compound  symmetry  theory  remark  result
UOs2Be2  No. 139  r2SCAN  -  net magnetic moment μ 0.31 μB per atom
KEuS2  R-3m  r2SCAN+rVV10  the magnetic order is undecided  net magnetic moment μ 1.50 μB per atom
KZnFeF6  Imma  r2SCAN+U  -  net magnetic moment μ 0.00 μB per atom
UNbO4Cl2  P21/m  r2SCAN+rVV10  -  net magnetic moment μ 0.00 μB per atom
La2Os3B5  No. 5  r2SCAN  -  calculated density 10.25 g/cc; energy relative to competing phases 0 meV per atom; atomisation energy per atom 6.86 eV per atom; density of states at the Fermi energy 0.40 per eV per atom
ThUTe2  No. 123  PBE  -  calculated electronic band gap 0.00 eV
Rb5NaSe3  No. 38  HSE06  -  calculated minimum direct band gap 2.63 eV
Ca4Cu3Zn2P5  P63/mmc  DD-r2SCANH with spin-orbit coupling  -  DD-r²SCANH direct–fundamental gap difference Eg,dir − Eg 0.45 eV
Zr2Mn3Be  No. 166  r2SCAN  -  calculated density 6.27 g/cc; atomisation energy per atom 4.26 eV per atom; density of states at the Fermi energy 0.857 per eV per atom
CaLa2Te4  No. 166  PBE  -  calculated density 4.95 g/cc; energy relative to competing phases 89 meV per atom; atomisation energy per atom 4.40 eV per atom
LiSrScF6  P321  r2SCAN  -  optical dielectric constant calculated with r2SCAN 2.13
RbAuF3  Pm-3m  r2SCAN  -  ΔHf -1.80 eV per atom
Th2Ni3S2  No. 11  r2SCAN  -  calculated density 9.13 g/cc; atomisation energy per atom 5.73 eV per atom; density of states at the Fermi energy 0.464 per eV per atom
Zr3N3SBr  No. 63  r2SCAN  -  volume 17.6 A^3/atom
LuTaO4  No. 88  G0W0 with spin-orbit coupling  -  calculated electronic band gap 6.50 eV
KIO4  No. 88  HSE06  -  calculated electronic band gap 4.59 eV